Simulation summary

cubic Na2S, S self-interstitial | r2SCAN with HSE06 band edges (remark: further charges may be stable) | number of unpaired spins in charge state +2: 0.00 | number of unpaired spins in charge state +1: 1 | number of unpaired spins in charge state 0: 0.00 | number of unpaired spins in charge state -2: 0.00